{"compound": "Ti3SiO", "space_group": "Cmcm", "method": "HSE06 hybrid DFT", "energy of formation [eV per atom]": -1.57}
{"compound": "ordered Rb1.5KLi0.5Sb", "space_group": "R-3m", "method": "r2SCAN meta-GGA", "remark": "doubtful", "hole mass (harmonic mean over directions) [m_e]": 1.407}